r2SCAN+rVV10 gives triclinic C7H11MnN5O7 [P-1, No. 2] a pressure derivative of the band gap of -169 meV/GPa, a calculated bandgap volume deformation potential αV of 2.92 eV, a calculated direct band gap deformation potential ∂Eg,dir/∂ln V of 2.92 eV, a logarithmic volume derivative of the magnetic moment of 0.01 and a hydrostatic bulk modulus of 17.3 GPa.
r2SCAN+rVV10 predicts that triclinic C5H7N3O2 [P-1, No. 2] has a pressure derivative of the band gap of -136 meV/GPa, a calculated bandgap volume deformation potential αV of 2.08 eV, a calculated direct band gap deformation potential ∂Eg,dir/∂ln V of 1.69 eV and a hydrostatic bulk modulus of 15.3 GPa.
r2SCAN gives orthorhombic AgBiCl2S [Cmcm, No. 63] a pressure derivative of the band gap of 27.7 meV/GPa, a calculated bandgap volume deformation potential αV of -1.08 eV, a calculated direct band gap deformation potential ∂Eg,dir/∂ln V of -1.08 eV and a hydrostatic bulk modulus of 39.1 GPa.
r2SCAN+U gives tetragonal Cs2F6KMn [I4/mmm, No. 139] a pressure derivative of the band gap of -18.6 meV/GPa, a calculated bandgap volume deformation potential αV of 0.73 eV, a calculated direct band gap deformation potential ∂Eg,dir/∂ln V of 0.58 eV, a logarithmic volume derivative of the magnetic moment of 0.04 and a hydrostatic bulk modulus of 39.1 GPa.
r2SCAN predicts that triclinic KZn(HPO4)(H2PO4)·H2O [P-1, No. 2] has a pressure derivative of the band gap of 49.3 meV/GPa, a calculated bandgap volume deformation potential αV of -1.32 eV, a calculated direct band gap deformation potential ∂Eg,dir/∂ln V of -1.32 eV and a hydrostatic bulk modulus of 26.9 GPa.
r2SCAN+rVV10 predicts that C6H8Na2O11S2 [P-1] has a pressure derivative of the band gap of -21.1 meV/GPa, a calculated bandgap volume deformation potential αV of 0.54 eV, a calculated direct band gap deformation potential ∂Eg,dir/∂ln V of 0.92 eV and a hydrostatic bulk modulus of 25.4 GPa.
r2SCAN+U gives rhombohedral BaMn2O8V2 [R-3, No. 148] a pressure derivative of the band gap of -20.2 meV/GPa, a calculated bandgap volume deformation potential αV of 1.31 eV, a calculated direct band gap deformation potential ∂Eg,dir/∂ln V of 1.30 eV, a logarithmic volume derivative of the magnetic moment of 0.06 and a hydrostatic bulk modulus of 65.2 GPa.
r2SCAN predicts that monoclinic Cu2Na2S4Zr [C2/m, No. 12] has a pressure derivative of the band gap of -35.7 meV/GPa, a calculated bandgap volume deformation potential αV of 1.87 eV, a calculated direct band gap deformation potential ∂Eg,dir/∂ln V of 1.87 eV and a hydrostatic bulk modulus of 52.6 GPa.
r2SCAN+U predicts that triclinic Mn3O14P4 [P1, No. 1] has a pressure derivative of the band gap of 2.6 meV/GPa, a calculated bandgap volume deformation potential αV of -0.06 eV, a calculated direct band gap deformation potential ∂Eg,dir/∂ln V of 0.12 eV, a logarithmic volume derivative of the magnetic moment of 0.01 and a hydrostatic bulk modulus of 22.2 GPa.
r2SCAN+U gives trigonal CeCrO8P2 [P-3, No. 147] a pressure derivative of the band gap of -0.3 meV/GPa, a calculated bandgap volume deformation potential αV of 0.02 eV, a calculated direct band gap deformation potential ∂Eg,dir/∂ln V of -0.17 eV, a logarithmic volume derivative of the magnetic moment of 0.00 and a hydrostatic bulk modulus of 63.3 GPa.
r2SCAN+U predicts that triclinic Co3FeLa4O12 [P-1, No. 2] has a pressure derivative of the band gap of -3.5 meV/GPa, a calculated bandgap volume deformation potential αV of 0.63 eV, a logarithmic volume derivative of the magnetic moment of 0.66 and a hydrostatic bulk modulus of 179 GPa.
r2SCAN gives Sr2Ir(OH)8 [P21/c] a pressure derivative of the band gap of -7.2 meV/GPa, a calculated bandgap volume deformation potential αV of 0.43 eV, a calculated direct band gap deformation potential ∂Eg,dir/∂ln V of 0.19 eV, a logarithmic volume derivative of the magnetic moment of 0.02 and a hydrostatic bulk modulus of 59.9 GPa.
r2SCAN+rVV10 gives La4Te3S4 [C2/m] a pressure derivative of the band gap of -34.0 meV/GPa, a calculated bandgap volume deformation potential αV of 1.65 eV, a calculated direct band gap deformation potential ∂Eg,dir/∂ln V of 1.57 eV and a hydrostatic bulk modulus of 48.7 GPa.
r2SCAN gives triclinic Rb4H4Te2O10·10H2O [P-1, No. 2] a pressure derivative of the band gap of 105 meV/GPa, a calculated bandgap volume deformation potential αV of -2.98 eV, a calculated direct band gap deformation potential ∂Eg,dir/∂ln V of -3.14 eV and a hydrostatic bulk modulus of 28.2 GPa.
r2SCAN gives InGa7O12 [P-1] a pressure derivative of the band gap of 45.4 meV/GPa, a calculated bandgap volume deformation potential αV of -7.83 eV and a hydrostatic bulk modulus of 173 GPa.
r2SCAN+rVV10 predicts that hexagonal Br3Pr [P63/m, No. 176] (remark: 4f levels left out) has a pressure derivative of the band gap of 28.3 meV/GPa, a calculated bandgap volume deformation potential αV of -0.95 eV, a calculated direct band gap deformation potential ∂Eg,dir/∂ln V of -0.95 eV and a hydrostatic bulk modulus of 33.7 GPa.